Calculated properties

At the hybrid DFT (HSE06) level, an O vacancy near the interface of orthorhombic Hf0.5Zr0.5O2(100) on amorphous SiO2 (5.8 Å into the amorphous SiO2 from interface 2, at a site bonded to 2 Si) (remark: one site in one model) shows a net spin moment, q = 0 of 0.00 Bohr magnetons and a R_min(Si-Si) across the vacancy (charge 0) of 2.33 angstrom.